DFT results

| Formula | Space group | Theory | Remark | Formation enthalpy [eV/atom] |
|---|---|---|---|---|
| HgZn2SSe2 | I-4m2, No. 119 | AM05 | - | -0.51 |
| Cs2TaF2Br4 | C2/m | HSE | doubtful: it includes the strain energy of another functional's geometry | -2.08 |
| ordered SnS1.5Se0.25Te0.25 | R3m, No. 160 | PET-OMat-S (machine-learned potential) | - | -0.33 |
| SrIn2O4 | P2_1/m, No. 11 | r²SCAN | - | -2.21 |
| CaY5Ag3 | Amm2, No. 38 | GGA-PBEsol | - | -0.15 |
| LaScLu2S6 | Pmn2_1, No. 31 | GGA-PBEsol | - | -2.04 |
| Zr4IrPt3Ga2Al2 | Imm2, No. 44 | GGA-PBEsol | - | -0.92 |
| Al2B3As3Sb2 | Imm2 | GGA-PBEsol | - | 0.19 |